Calculations on the polar orthorhombic hafnia-type ZrO₂(110)/TiAl(101) interface with r2SCAN+rVV10 yield an interface spacing of 1.09 Å.
With r2SCAN+rVV10, we obtain for Fd-3m Lu2Ti2O7(110) on Fm-3m Rb2PtCl6(110) a W_sep of 0.561 J/m2, a minimum atom–atom distance between film and substrate of 2.84 Å and an interfacial dipole of -0.208 eV.